[CCSD(T)//ωB97X-D3(BJ)] vapor-phase elimination of atomic Cl from GaCl₂(NC₄H₈) to give GaCl(NC₄H₈), ligand: pyrrolidino (remark: not checked against measurements): D_0 = 4.39 eV
[DFT (r2SCAN)] amorphous In₂O₃, O atom (bonded to 4 In; 3.01 Å from the defect) at an O vacancy (charge 0; the missing O was bonded to 4 In; nearest metals In at 1.8 Å, In at 1.9 Å, In at 2.2 Å, In at 2.9 Å and In at 3.5 Å) (remark: such values missed their lab check; a learned potential made the glass; it may ionize in a larger cell): C_Q(¹⁷O) = 2.13 MHz, EFG asymmetry parameter η = 0.73